Within hybrid DFT (HSE06), the C_N-C_N complex in beta-trisilicon tetranitride (charge -1, spin 1/2, on the N site with 3 Si at a mean 1.73 Å and the N site with 3 Si at a mean 1.73 Å, about C3h symmetry, nucleus: N with 3 Si at 1.73 to 1.76 Å, 2.94 Å from the atom with the most spin, mean of 6 alike) (remark: this charge is never the stable one) is found to have a nitrogen-14 hyperfine interaction tensor eigenvalue closest to zero of 1.33 MHz, an intermediate-magnitude principal value of the ¹⁴N hyperfine tensor of 1.37 MHz, a ¹⁴N HFC tensor principal value of greatest magnitude of 2.61 MHz and a core spin-polarisation contribution to the ¹⁴N Fermi contact term of -0.27 MHz.